We ran r²SCAN on HSE06 geometries on a sulfur dopant on an oxygen site in bixbyite indium oxide [Ia-3] (charge +3, spin 1/2, about C1 symmetry, nucleus: In with 4 O at 2.04 to 2.11 Å and 1 S at 2.51 Å, 2.51 Å from the atom with the most spin) (remark: this charge is never the stable one; the isotropic part lacks core polarization) and found that its ¹¹⁵In isotropic hyperfine constant is -87.3 MHz and its ¹¹⁵In anisotropic HF coupling A_aniso (A∥ = A_iso + 2A_aniso) is 12.6 MHz.